Calculated properties

r2SCAN run on additional S atom in a-MoN, in one cell, at the highest saddle of the easiest endless path, with nearby atoms N 1.91, Mo 2.31, Mo 2.33, Mo 2.33, Mo 2.61, Mo 2.90 Å away, without zero-point energy (remark: not checked against measurements; a most stable site has a host atom moved to another place, and a lower one may have been missed; for H in metallic glasses such barriers are mostly above the measured ones; a learned potential made the glass) finished: activation energy of diffusion = 3.90 eV
PBEsol on rescaled r²SCAN geometries run on additional O atom in a-Zr41Si11N48, in one cell, at the highest saddle of the easiest endless path, with nearby atoms Zr 2.01, Zr 2.04, Zr 2.14 Å away, without zero-point energy (remark: not checked against measurements; the glass itself settled at a site, which makes this unsure; a most stable site has a host atom moved to another place, and a lower one may have been missed; for H in metallic glasses such barriers are mostly above the measured ones; a learned potential made the glass) finished: activation energy of diffusion = 2.73 eV